Compound, Case, Functional, Remark, Bader electron transfer from the defect to the bottom electrode atoms, "ΔN_e (Bader, defect to top electrode's own atoms)", Moved-O Bader charge [e], z-depth of the moved O relative to the electrode's first metal plane (positive into the electrode) [angstrom]
orthorhombic (Pca2_1) Hf₀.₅Zr₀.₅O₂(001) ferroelectric capacitor with Ti(0001) electrodes at zero bias, "8 cation planes thick, ordered alloy, hcp Ti strained to fit the film, abrupt single-domain model, polarization counted from cubic fluorite, polarized from bottom to top, with one O moved from the film's outermost layer into the electrode at the top interface, one per 79 Å², neutral cell", r2SCAN+rVV10, not checked against measurements; the film became distorted at an interface, -0.02, -1.50, -1.49, 1.10